Calculated properties

1. Mn substituting for Ni at the Σ11 (113)[1-10] symmetric tilt grain boundary in fluorite NiSi2, most stable site, one solute atom per 0.72 nm²: r2SCAN meta-GGA smallest Mn-Si spacing around the Mn solute 2.36 Å, Mn solute charge from Bader analysis -0.12 e, Hirshfeld magnetic moment of the Mn solute 0.89 Bohr magnetons, atomic volume of the Mn solute (Voronoi) 12.2 Å³